Computed values

Au3Pt [C2/m], (001) biaxial strain, ε = +2.4% by DFT (r2SCAN) → lowest optical-branch frequency at the BZ center (negative for an imaginary mode) 45.57 cm⁻¹
BaCdPt2In [F222] by DFT (r2SCAN) → E_f -0.72 eV per atom
SnCdPb2S4 [R3m] by DFT (PBEsol) → density 6.800 g/cm³, average nearest-neighbor distance ⟨d_NN⟩ 2.842 Å, lattice parameter a 4.065 Å, cell parameter along the c axis 39.62 Å, avg. NN distance at the S site (6 neighbors) 2.871 Å
hexagonal CoMnGe [P6_3/mmc] by HISS → lowest optical-branch frequency at the BZ center (negative for an imaginary mode) 66.58 cm⁻¹
Zr2Ge [I4/mcm] by BEEF-vdW (remark: without LO-TO splitting) → highest optical phonon frequency at Γ 258 cm⁻¹
Cd4CsP3 [P4/mmm] by DFT (PBEsol) → lowest optical-branch frequency at the BZ center (negative for an imaginary mode) 38.95 cm⁻¹
C3Ge2Si [Imm2] by DFT (PBEsol) → Debye temperature from elastic constants 769.2 K
Tl3Pd2 [P-3m1], (10-10) biaxial strain, ε = -0.8% by TM → cell volume per atom 21.4 Å^3/atom
Hf2Na2O5 [C2/m] by PBE0 → computed minimum direct energy gap 5.788 eV
KHBr2 [C2/c] by DFT (r2SCAN) → mean electronic dielectric constant ε_∞ 2.519, mean long-wavelength refractive index 1.587
Al2Ni3PdZr2 [P3m1] by r2SCAN+SOC → density of states within about 0.2 eV of the Fermi energy 0.635 states/eV per atom
Sn5Si2C [Cmm2] by MACE-MPA-0 (machine-learned potential) (remark: doubtful: it relaxed to a cell whose proportions differ from the given one's by over 8%) → lowest optical-branch frequency at the BZ center (negative for an imaginary mode) 16.84 cm⁻¹